Computed values

formula	symmetry	functional	formation energy [eV/atom]
ScAlF6	No. 225	DFT (r2SCAN)	-4.1
Sn3O4	No. 14	DFT (r2SCAN)	-1.6
CuIn5S8	No. 111	DFT (r2SCAN)	-0.7
Sr3Ag4Sn4	No. 71	DFT (r2SCAN)	-0.5
AuGeSiP3	No. 8	hybrid DFT (HSE06)	-0.1
CaNiSi3	No. 65	DFT (r2SCAN)	-0.5
Fe3Sn4	No. 12	DFT (r2SCAN)	0.1
GeICl3	No. 11	r2SCAN+rVV10	-0.9